Ca2YZn6 (space group P6/mmm) by DFT (r2SCAN) -> Y 4d PDOS per atom integrated over occupied states 2.6, occupied Y 4d band centre relative to EF -1.91 eV, Zn 3d PDOS per atom integrated over occupied states 10, occupied Zn 3d band centre relative to EF -7.29 eV
Cu3Ag2Au3 (space group Immm) by DFT (r2SCAN) -> ρλ figure of merit along the worst transport axis 10.4 ×10⁻¹⁶ Ω m²
ordered In0.5Al0.5Se (space group C2/c) by r2SCAN+rVV10 -> C46 -5.8 GPa
LaCu11Al (space group C2/m) by DFT (r2SCAN) -> principal EFG component Vzz at the La site -5.52 ×10²¹ V/m², asymmetry parameter η of the La EFG tensor 0.60, magnitude of CQ(La) 27.5 MHz, highest nuclear quadrupole resonance frequency of lanthanum 5.67 MHz, principal EFG component Vzz at the Al site -1.46 ×10²¹ V/m², asymmetry parameter η of the Al EFG tensor 0.84